Calculated properties

At the HSEsol level, Bi2K3O12P3 in P-3, No. 147 shows a calculated Eg of 5.0 eV. At the r²SCAN level, U2RuGa8 in P4/mmm shows a modulus of rigidity of 67 GPa and an elastic modulus (E) of 164 GPa. According to r²SCAN, BaNi4Si4 in I4/m has a density of 5.88 g/cc, a ΔE vs. competing phases of 70 meV atom⁻¹, a cohesive energy of 4.84 eV atom⁻¹ and a density of states at the Fermi level of 0.49 per eV per atom. According to r²SCAN, SrMnCuAs2 in I-4m2 has a calculated Eg of 0.0 eV. At the r2SCAN+rVV10 level, Ag3RbTe2 in C2/m, No. 12 shows a density of 6.55 g/cc, a ΔE vs. competing phases of -29 meV atom⁻¹ and a cohesive energy of 3.01 eV atom⁻¹. At the r2SCAN+rVV10 level, stannite-type Cu2HgSnTe4 shows a modulus of rigidity of 20 GPa and an elastic modulus (E) of 54 GPa. At the r²SCAN level, BNbTc in Pmma, No. 51 shows a calculated Eg of 0.0 eV. At the HSE level, Cs3BP2 in C2/c shows a calculated smallest direct gap of 2.42 eV. At the r²SCAN level, WCoGe in Pnma (no spin) shows a bulk modulus of 239 GPa. According to r²SCAN, O4SiTi in F-43m, No. 216 has a formation energy from the elements of -3.1 eV atom⁻¹. According to r2SCAN+D4, H6O2Si2 in P21, No. 4 has a density of 1.39 g/cc and a ΔE vs. competing phases of 125 meV atom⁻¹. At the HSEsol level, BaMgS2 in I-42d, No. 122 shows a total magnetic moment per atom of 0.0 Bohr magnetons per atom. At the GGA-PBE level, B6GdTa2 in P6/mmm, No. 191 shows a cell volume per atom of 10 Å^3/atom. At the r2SCAN+U level, FeNaO6Pb2 in Pm, No. 6 shows a density of 7.25 g/cc and a ΔE vs. competing phases of 56 meV atom⁻¹. At the HSE level, GeHg2O4 in Fddd, No. 70 shows a calculated smallest direct gap of 2.46 eV. At the HSE level, MgPS4Tl in C2/m, No. 12 shows a calculated Eg of 2.5 eV.